First-principles data

With r2SCAN, we obtain for W5TiAl2 (space group P-4m2) a formation energy per atom of -0.14 eV per atom.
With PBEsol, we obtain for La<sub>4</sub>Se<sub>5</sub>S (space group P-1, triclinic) a formation energy per atom of -1.92 eV per atom.
Calculations on Ta<sub>3</sub>CuZn<sub>2</sub> (space group P4/mmm, tetragonal) with HSE06 yield a formation energy per atom of 0.07 eV per atom.
Calculations on NaLiPbGeS<sub>4</sub> (space group I-4, tetragonal) with r2SCAN yield a formation energy per atom of -0.93 eV per atom.
Calculations on Cd<sub>3</sub>HgZn<sub>2</sub>Te<sub>6</sub> (space group Cm, monoclinic) with PET-MAD-S 1.6 (machine-learned potential) yield a formation energy per atom of -0.52 eV per atom.
With PBEsol, we obtain for Be<sub>3</sub>CdSe<sub>2</sub>Te<sub>2</sub> (space group C2, monoclinic) a formation energy per atom of -0.49 eV per atom.
Calculations on Ta<sub>3</sub>TiSi<sub>8</sub> (space group C222, orthorhombic) with r2SCAN yield a formation energy per atom of -0.46 eV per atom.
Calculations on Cs4BaSr3As2Sb2 (space group Fmm2) with r2SCAN yield a formation energy per atom of -0.99 eV per atom.
With MACE-MPA-0 (machine-learned potential), we obtain for Ni<sub>4</sub>Ag<sub>4</sub>Ge (space group I4/mmm, tetragonal) a formation energy per atom of 0.20 eV per atom.
Calculations on InAlGa3PAs4 (space group Cm) with optPBE-vdW (remark: doubtful: it includes the strain energy of another functional's geometry) yield a formation energy per atom of -0.36 eV per atom.
Calculations on YAgSe<sub>2</sub> (space group C2/m, monoclinic) with LDA yield a formation energy per atom of -1.23 eV per atom.
Calculations on Mg<sub>4</sub>Pt<sub>3</sub>AuGa<sub>2</sub> (space group C2, monoclinic) with r2SCAN+SOC yield a formation energy per atom of -0.73 eV per atom.
Calculations on Ca6Mg2Cu3Ag (space group I4mm) with PBEsol yield a formation energy per atom of -0.07 eV per atom.
With LDA, we obtain for W<sub>4</sub>Nb<sub>2</sub>C<sub>3</sub>Si<sub>3</sub> (space group P3m1, trigonal) a formation energy per atom of -0.18 eV per atom.
With r2SCAN, we obtain for Sc<sub>2</sub>HfNbGe<sub>2</sub> (space group P-4m2, tetragonal) a formation energy per atom of -0.73 eV per atom.
With MACE-MPA-0 (machine-learned potential), we obtain for Ta<sub>2</sub>Si<sub>3</sub>C<sub>5</sub> (space group P3m1, trigonal) a formation energy per atom of -0.01 eV per atom.
With optB86b-vdW, we obtain for InSbS<sub>3</sub> (space group Cmc2<sub>1</sub>, orthorhombic) a formation energy per atom of -0.51 eV per atom.
With LAK, we obtain for CoNi<sub>2</sub>Zn<sub>3</sub> (space group P4/mmm, tetragonal) (remark: doubtful: it includes the strain energy of another functional's geometry) a formation energy per atom of -0.01 eV per atom.
Calculations on HfTa2Nb3C6 (space group P4/mmm) with PET-MAD-S 1.6 (machine-learned potential) yield a formation energy per atom of -0.79 eV per atom.
Calculations on MoPt<sub>2</sub>Ni (space group P4/mmm, tetragonal) with BLYP (remark: doubtful: it includes the strain energy of another functional's geometry) yield a formation energy per atom of -0.03 eV per atom.
Calculations on LuCuOTe (space group P4/nmm, tetragonal) with r2SCAN yield a formation energy per atom of -1.95 eV per atom.
Calculations on strontium pyrophosphate (space group C2/m, monoclinic) with r2SCAN+D3(BJ) yield a formation energy per atom of -2.99 eV per atom.
With PBEsol, we obtain for Na2KPO4 (space group I-42m) a formation energy per atom of -2.24 eV per atom.
With r2SCAN+D3(BJ), we obtain for TiP2O6F2 (space group P-3m1) a formation energy per atom of -2.80 eV per atom.